Crystal & Symmetry & Case & Theory & Remark & Result \\
\hline
tetragonal Ti2CTe2 & I4/mmm, no. 139 & - & rVV10 & without LO-TO splitting & highest phonon wavenumber at q = 0 (without LO–TO splitting) 529 cm⁻¹ \\
TaB2 & P6/mmm & on the lattice of VB2 & PET-OMAD-S (machine-learned potential) & without LO-TO splitting & highest phonon wavenumber at q = 0 (without LO–TO splitting) 965 cm⁻¹ \\
tetragonal SiGe & I-4m2, no. 119 & using the SiSn cell parameters & DFT (PBEsol) & - & mean density of states in a window of roughly ±0.2 eV centred on EF 0.461 states/eV per atom \\
tetragonal AlHf2VO8 & I-4, no. 82 & +2.4% (001) biaxial strain & DFT (PBE) & - & E_strained − E_unstrained 15.89 meV atom⁻¹; mean in-plane normal stress in the tension-positive convention 9.735 GPa \\
cubic Mg3SbH3 & Pm-3m, no. 221 & - & GW (G0W0 from PBE) & - & computed band gap 2.35 eV \\
Bi2RuFeO6 & R3 & - & DFT (PBE) & - & net magnetic moment μ 0.38 μ_B/atom \\
rhombohedral NaHTa2O6 & R3, no. 146 & - & DFT (PBE) & - & volume 12.9 Å³/atom \\
rhombohedral Au3SbS3 & R3c, no. 161 & - & PET-OMat-S+D3(BJ) (machine-learned potential) & - & polycrystalline shear modulus in the Voigt-Reuss-Hill approximation 17.13 GPa; Young's modulus E in the Hill approximation 45.98 GPa; C11 64.63 GPa; C12 30.34 GPa; C13 46.37 GPa; C33 68.84 GPa \\